- Ra3B2Se6 in R-3c, No. 167: r2SCAN+rVV10 magnetization M 0.00 μB per atom
- MgP4 in P21/c: r2SCAN magnetization M 0.00 μB per atom
- NaLiSi2C4 in P3m1: r2SCAN+rVV10 magnetization M 0.00 μB per atom
- Na4ZnPCl3 in P63/mmc, No. 194: r2SCAN+rVV10 magnetization M 0.00 μB per atom
- Ca3Ti2O7 in Cmc21, No. 36: r2SCAN+rVV10 magnetization M 0.00 μB per atom
- ordered Rb0.5K0.5I in Fm-3m, No. 225: r2SCAN+rVV10 magnetization M 0.00 μB per atom
- SrMgCd2 in Fm-3m, No. 225: r2SCAN magnetization M 0.00 μB per atom
- Na3SbSe3 in P213: r2SCAN magnetization M 0.00 μB per atom
- TlPbLaCl6 in P-6, No. 174: r2SCAN+rVV10 magnetization M 0.00 μB per atom
- ZrTc2 in Fd-3m, No. 227: PBEsol magnetization M 0.00 μB per atom
- Li2BaCu in P-6m2, No. 187: r2SCAN magnetization M 0.03 μB per atom
- Cs3Mn2GeCl9 in P63/mmc, No. 194: r2SCAN+rVV10 magnetization M 0.00 μB per atom
- Hg2SnSe4 in I-4, No. 82: r2SCAN+rVV10 magnetization M 0.00 μB per atom
- CuZn2GaS4 in P-42m, No. 111: r2SCAN magnetization M 0.00 μB per atom
- BaAg2Sb2 in P4/nmm, No. 129: r2SCAN magnetization M 0.00 μB per atom
- Na2GeBr4 in Fmm2: r2SCAN+rVV10 magnetization M 0.00 μB per atom